Calculated properties

Bi7Sb (space group R3m)
functional: GGA-PBEsol
calculated energy gap: 0.00 eV

Sn$_2$Zr$_3$Se$_8$ (space group C2/m), (110) surface, thickness t = 6.7 Å
functional: HISS
calculated energy gap: 1.67 eV

Y$_3$PtAl$_3$Si$_2$ (space group P-62m), (10-10) surface, thickness t = 17.8 Å
functional: MS-B86bl
calculated energy gap: 0.00 eV

rock salt gallium telluride (space group Fm-3m), (110) surface, thickness t = 6.1 Å
functional: HSE
calculated energy gap: 0.00 eV
experimental value: bulk GaTe (layered, C2/m): band gap 1.8 eV (0 K)